Calculated properties

Q: What does r2SCAN (on a learned potential's structures, which DFT didn't relax again where its forces were small, with any size correction from that potential's own relaxations) give for double perovskite Ba2YSbO6 (ion: Cu, by: interstitial, directions: 1)?
A: The Cu interstitial migration energy Em is 1.34 eV.

Q: What does r2SCAN give for CmS (Fm-3m)?
A: The Wulff-averaged surface energy is 0.74 J/m^2, the relative area of the most exposed facet family in the Wulff construction is 100 %, the flatness of the crystal's equilibrium form is 1, the equilibrium crystal shape (ECS) elongation is 1 and the formation energy E_f of 5 nm NPs is -1.992 eV atom⁻¹.

Q: What does HSE06 give for Ca(HF)(AsF6)2 (P21/c)?
A: The calculated bandgap energy is 8.1 eV.

Task: estimate the PBE result for the (211) Th2Au surface (I4/mcm).
Answer: vacuum work function 3.5 eV

Task: estimate the PBEsol result for PrNiGe (P4/nmm).
Answer: cell volume per atom 20 Å³/atom

Q: What does r2SCAN+rVV10 give for the (111) surface of KSiHS (Pnma)?
A: The specific surface energy is 0.5 J/m^2.

Task: estimate the DFT code and PySCF (cRPA) result for Cs2NaScCl6 doped with trivalent chromium.
Answer: E(²E) 1.248 eV, ⁴T_2 absorption band maximum 1.028 eV and emission energy 0.852 eV

Q: What does the study of a defect (r2SCAN+rVV10, against HSE06's band edges) give for P on S's site in Cu2Si2S5 (C2)?
A: The E_f(defect) at EF = (EV + EC)/2 for the most favorable chemical potentials is -0.06 eV.